Simulation summary

| Formula | Symmetry | System | Theory | Remark | Work function [eV] |
|---|---|---|---|---|---|
| Mg3La3Pd2In | P-62m | (10-10) surface, 19.6 Å film | MS-B86bl | - | 2.62 |
| TiNb | - | (110) film, about 14 Å thick, with Ta for the outermost Nb | HSE06 | - | 4.78 |
| HfNiGe (hafnium nickel germanide) | F-43m, No. 216 | (110) surface, 10.2 Å film | vdW-DF3-opt2 | - | 4.39 |
| (0001) intermetallic MnPt2Sn4 surface | R-3m, No. 166 | 9.1 Å film | PBEsol | - | 3.96 |
| intermetallic Au2SnBi | - | slab model of the (001) surface, about 8 Å thick ({10-10} on the underlying hexagonal axes), with In for the outermost Bi | PBEsol | - | 4.08 |
| (10-10) intermetallic Ba2PdSn6 surface | P-3m1, No. 164 | 11.9 Å film | HSE06 | doubtful | 2.93 |
| Mg4IrPtSi2 (magnesium iridium platinum silicide) | P-6m2, No. 187 | (11-20) surface, 8.4 Å film | PBEsol | - | 4.24 |
| (001) intermetallic Sr2Bi3 surface | Pnna, No. 52 | 6.6 Å film | PBEsol | - | 3.53 |
| Sc3Ta2NbC6 (scandium tantalum niobium carbide) | - | slab model of the (010) surface, about 14 Å thick ({11-20} on the underlying hexagonal axes) | r2SCAN | - | 3.77 |
| SnPtGe (tin platinum germanide) | F-43m, No. 216 | (110) surface, 6.6 Å film | r2SCAN+SOC | - | 4.60 |
| Sc4PdZnGa2 | - | (11-20) film, about 9 Å thick ({110} on the underlying cubic axes), with Sn for the outermost Ga | HSE12s | doubtful: this k-mesh is coarse for a metal | 4.10 |
| intermetallic HfCoAl2 | - | slab model of the (001) surface, about 13 Å thick (on the ordered crystal's own axes), with Sn for the outermost Al | WC | - | 4.27 |